First-principles data

Within HSE06 hybrid DFT, Y2IrO6 (space group P42/mnm) is found to have a calculated E_gap of 1.78 eV.